Simulation summary

| Crystal | System | Functional | Remark | Result |
|---|---|---|---|---|
| bare CoSi2(111), ending in a Si-Co-Si trilayer | tetrakis(dimethylamido)hafnium adsorbed on a full inhibitor layer of aniline (bound by aniline → C6H6N* + H*; 3.6 per nm²), 1.10 nm² cell | r2SCAN+rVV10 | - | d(Hf_mol···C_inh), shortest 3.80 Å; z(Hf, precursor) − z(top heavy atom, undisturbed layer) 2.6 Å; net Bader charge of the adsorbed molecule 0.01 e |
| clean Cu(111) | HfCl4 adsorbed on a full inhibitor layer of thiophene (bound by thiophene → C4H3S* + ½ H2; 4.7 per nm²), less one molecule per cell,, 1.48 nm² cell | r2SCAN+rVV10 | the inhibitors move aside, over an unknown barrier | d(Hf_mol···C_inh), shortest 2.53 Å; d(Hf_mol···S_inh), shortest 2.69 Å; z(Hf, precursor) − z(top heavy atom, undisturbed layer) -0.4 Å; net Bader charge of the adsorbed molecule -0.26 e |
| clean W(110) | tetrakis(dimethylamido)hafnium adsorbed on a full inhibitor layer of (tert-butyl)(dimethylamino)dimethylsilane (bound by SiMe2(tBu)(NMe2) → SiC8H20N* + ½ H2; 2.0 per nm²), 1.48 nm² cell | r2SCAN+rVV10 | - | d(Hf_mol···C_inh), shortest 3.78 Å; z(Hf, precursor) − z(top heavy atom, undisturbed layer) 2.2 Å; net Bader charge of the adsorbed molecule 0.01 e |
| Mo(110) with a (2×1) overlayer of 0.5 ML O in threefold hollow sites | HfCl4 adsorbed on a full inhibitor layer of aniline (bound by aniline → C6H6N* + ½ H2; 3.9 per nm²), 1.82 nm² cell | r2SCAN+rVV10 | - | d(Hf_mol···C_inh), shortest 2.79 Å; z(Hf, precursor) − z(top heavy atom, undisturbed layer) 1.7 Å; net Bader charge of the adsorbed molecule -0.07 e |
| (OH + H)/Si(100)-(2×1) (1 OH and 1 H per dimer, all OH on the same side of the row) | HfCl4 adsorbed on a full inhibitor layer of (dimethylamino)trimethylsilane (bound by SiMe3(NMe2) + H* → SiC3H9* + C2H7N; 3.4 per nm²), 1.18 nm² cell | r2SCAN+rVV10 | - | d(Hf_mol···C_inh), shortest 3.86 Å; z(Hf, precursor) − z(top heavy atom, undisturbed layer) 3.1 Å |
| clean Ru(0001) | HfCl4 adsorbed on a full inhibitor layer of acetone (bound by acetone → C3H5O* + ½ H2; 4.4 per nm²), 1.57 nm² cell | r2SCAN+rVV10 | it binds more strongly between the inhibitors; the inhibitors move aside, over an unknown barrier | d(Hf_mol···C_inh), shortest 2.74 Å; z(Hf, precursor) − z(top heavy atom, undisturbed layer) 0.8 Å; net Bader charge of the adsorbed molecule -0.09 e |